[DFT-r2SCAN] AlCuRhZr (No. 216): avg. Bader charge (Zr) = 1.61 e, avg. Bader charge (Rh) = -2.09 e, avg. Bader charge (Cu) = -0.74 e, avg. Bader charge (Al) = 1.23 e
[r²SCAN+rVV10] RbThSe2Cl (P21/m): m_e* (DOS) = 1.8 m_0, CB effective density of states at room temperature = 6.1e+19 per cm³, splitting between the lowest and second-lowest conduction bands = 0.25 eV, m_h* = 3.6 m_0, hole density-of-states effective mass = 5.7 m_0, N_V (300 K) = 3.5e+20 per cm³
[r²SCAN+rVV10] K3Ho3ZrSe8 (R-3m): cell volume per atom = 29.2 Å3/atom
[DFT-r2SCAN] InMn4GeC2 (No. 187): R at λ = 450 nm = 51 %, R at λ = 550 nm = 54 %, R at λ = 633 nm = 55 %, R at λ = 650 nm = 54 %
[r²SCAN+U] PuSr2K3O6 (No. 12): avg. Bader charge (K) = 0.81 e, avg. Bader charge (Sr) = 1.56 e, avg. Bader charge (Pu) = 2.51 e, avg. Bader charge (O) = -1.35 e
[r²SCAN+U] MnSeO4 (No. 63): VB1–VB2 splitting in the spin channel of the VBM = 0.40 eV
[DFT-r2SCAN] Zn2PbTl3F9 (No. 164): formation enthalpy = -2.31 eV/atom
[DFT-r2SCAN] Ru5TaSi4 (No. 123): electronic density of states N(E_F) with SO coupling = 0.35 per eV per atom, cohesive energy with SOC = 6.28 eV/atom
[DFT-r2SCAN] Al2GaAgSc4 (No. 166): resistivity–mean free path product along the worst axis = 18.8 ×10⁻¹⁶ Ω m²
[r²SCAN+rVV10] ScCdKBr6 (No. 163): cell volume per atom = 32.7 Å3/atom
[r²SCAN+U] Na5CeO4 (C2/m): ε″ (interband, 3 eV) = 0.23, ε″ (interband, 5 eV) = 3.5
[DFT-r2SCAN] Pu2NpN3 (No. 71): resistivity–mean free path product along the worst axis = 215 ×10⁻¹⁶ Ω m²